DFT results

Q: What does HSE06 give for a (0 1 1)-oriented surface of triclinic ZnBi2F12 (P-1) (outermost layer F, subsurface F and F, from the bulk band edges)?
A: The ionization potential (IP) is 12.45 eV.

Task: estimate the r2SCAN+rVV10 result for a (1 1 1)-oriented surface of monoclinic ScYSrTe4 (P2/m) (outermost layer Te, subsurface SrYScTe2, from the bulk band edges).
Answer: ionization potential (IP) 4.76 eV

Task: estimate the HSE06 result for the (111) surface of AgBiFe2O6(O2) (P1) (ending in O over FeO, from the bulk band edges).
Answer: ionization potential (IP) 6.55 eV

Q: What does HSE06 give for a (0 1 0)-oriented surface of orthorhombic ordered Hf0.5Zr0.5O2 (Cmmm) (outermost layer O, subsurface HfZrO2, from the bulk band edges)?
A: The ionization potential (IP) is 8.50 eV.

Q: What does r2SCAN give for a (1 0 0)-oriented surface of monoclinic MoSr3N4 (C2/c) (outermost layer N, subsurface N and Sr, from the bulk band edges)?
A: The ionization potential (IP) is 4.45 eV.

Q: What does r2SCAN give for a (1 0 1)-oriented surface of tetragonal CoNd2BaS5 (I4/mcm) (outermost layer a half layer of S, subsurface Nd, from the bulk band edges) (remark: 4f levels left out)?
A: The ionization potential (IP) is 5.65 eV.

Task: estimate the HSE06 result for a (0 0 1)-oriented surface of orthorhombic CuTb2KS4 (Cmcm) (outermost layer KCuS, subsurface S, from the bulk band edges) (remark: 4f levels left out).
Answer: ionization potential (IP) 5.03 eV

Task: estimate the HSE06 result for a (0 1 1)-oriented surface of monoclinic Sb2S3 (P21/m) (outermost layer S, subsurface S and S, from the bulk band edges).
Answer: ionization potential (IP) 5.91 eV

Task: estimate the r2SCAN+rVV10 result for the (001) surface of SrSnS2 (P21/c) (ending in S over Sn, from the bulk band edges).
Answer: ionization potential (IP) 4.29 eV

Task: estimate the HSE06 result for the (110) surface of Sr5Al2As6 (Pbam) (ending in Al over As, from the bulk band edges).
Answer: ionization potential (IP) 4.52 eV

Q: What does r2SCAN give for a (3 1 1)-oriented surface of orthorhombic CuGd2O4 (Cmce) (outermost layer a half layer of O, subsurface 2 O and Gd2O, from the bulk band edges)?
A: The ionization potential (IP) is 5.44 eV.

Task: estimate the r2SCAN result for a (0 1 0)-oriented surface of orthorhombic MgNa2Cl4 (Pbam) (outermost layer Na, subsurface Cl, from the bulk band edges).
Answer: ionization potential (IP) 7.73 eV